formula	case	method	remark	core-level In 3d binding-energy shift (relative to its element's mean in the defect-free film, mean over 27 sites where that is In) [eV]	core-level In 3d binding-energy shift (relative to its element's mean in the defect-free film, lowest of 27 sites where that is In) [eV]	core-level In 3d binding-energy shift (relative to its element's mean in the defect-free film, highest of 27 sites where that is In) [eV]	core-level In 3d binding-energy shift (relative to its element's mean in the defect-free film, mean over the 7 sites where it's bonded to 3 O) [eV]	core-level In 3d binding-energy shift (relative to its element's mean in the defect-free film, mean over the 13 sites where it's bonded to 4 O) [eV]	core-level In 3d binding-energy shift (relative to its element's mean in the defect-free film, mean over the 6 sites where it's bonded to 5 O) [eV]
amorphous In-Ga-Zn oxide (In:Ga:Zn = 1:3:2)	metal with a share of the trapped electrons at interstitial H (charge -1; with two electrons trapped on metals)	LAK ΔSCF on r2SCAN geometries	not checked against measurements; a learned potential made the glass; without the cell's charged background, about 0.2 eV higher per unit of positive charge; some sites may ionize in a larger cell; some sites include a lasting rearrangement of the glass; most sites are probably less stable than at charge +1	-0.43	-0.87	0.13	-0.49	-0.40	-0.40